Simulation summary

HSE06 + spin-orbit coupling predicts that holes in BaY2Si3O10 in P21/m (remark: The holes are so heavy that they may hop rather than move in bands, which the calculation assumes) has a highest power factor over relaxation time (300 K) of 7.9 ×10¹⁰ W/(m K² s), a highest power factor over relaxation time (600 K) of 8.7 ×10¹⁰ W/(m K² s) and a highest power factor over relaxation time (900 K) of 8.5 ×10¹⁰ W/(m K² s).

r²SCAN + spin-orbit coupling gives CoNi5Pt2 in C2/m a magnetic anisotropy constant of 2.93 MJ/m³, a magnetic anisotropy energy of 0.29 meV per magnetic atom, a magnetic anisotropy field of 9.0 T, a magnetic hardness parameter of 2.33 and a bound on the energy product of 135 kJ/m³.

r²SCAN + spin-orbit coupling gives SrCo2GeAs in No. 107 an orbital moments (spins along c, Co) of 0.054 μB.

r2SCAN predicts that Ni2PdPt in No. 47 has a field gradient Vzz (Pt) of 5.53 ×10²¹ V/m² and a field gradient's asymmetry (Pt) of 0.56.

r2SCAN predicts that Sr2BN2Br in No. 166 (absolute temperature 600 K) has a four phonon percent of heat carrying phonons scattering of 23 and a tunnelling percent of conductivity of 6.

r²SCAN + spin-orbit coupling gives Hf2CrZn in No. 123 an orbital moments (spins along c, Hf) of -0.047 μB and an orbital moments (spins along a, Hf) of -0.038 μB.

r²SCAN+rVV10 gives TeOF2 in P21 a rms displacement along one axis at 0 K (Te) of 0.037 Å, a rms displacement along one axis at 0 K (O) of 0.061 Å and a rms displacement along one axis at 0 K (F) of 0.072 Å.

r²SCAN+rVV10 predicts that ordered Sn0.5Ge0.5Te in No. 160 has a rms displacement along one axis at 298 K (Sn) of 0.130 Å, a rms displacement along one axis at 298 K (Ge) of 0.125 Å and a rms displacement along one axis at 298 K (Te) of 0.121 Å.

r²SCAN + spin-orbit coupling predicts that Ti2Mn2Ir2GaGe in No. 115 has an orbital moments (spins along c, Mn) of 0.044 μB, an orbital moments (spins along a, Mn) of 0.026 μB and an orbital moments (spins along a, Ir) of -0.006 μB.

HSE06 predicts that the point defect Ag_i in glassy Al3NO3 (remark: this method missed its lab check in oxides; a learned potential made the glass; only 3 of 6 sites gave a value) has a standard deviation over sites of the vertical level above valence band (charge +2 to +1) of 0.19 eV.

r²SCAN with HSE06 band edges gives the point defect Cl_O in RbSmO2 in No. 166 (optimal growth conditions for forming the defect) (remark: further charges may be stable) a formation energy with Fermi level in mid gap of 1.18 eV.

HSE06 + spin-orbit coupling predicts that the Al0.1875Ga0.8125N–In0.3125Al0.6875N heterointerface (substrate: GaN(0001)) (remark: this method failed a lab check: barrier for holes) has a hole barrier from the first layer into the second of 0.040 eV.